First-principles data

| formula | symmetry | case | functional | remark | volume [Å³/atom] |
|---|---|---|---|---|---|
| SnMgPAs | Cc | - | DFT-PBEsol | - | 26.1 |
| GaInV4C2 | P-6m2 | 1 + 1 superlattice | DFT-r2SCAN | - | 12.5 |
| GePbC | I41md | - | DFT-HSE06 | doubtful: the cell's symmetry or starting geometry may have kept it from a lower structure | 20.4 |
| In4Ir | Fmmm | - | DFT-r2SCAN | - | 24.5 |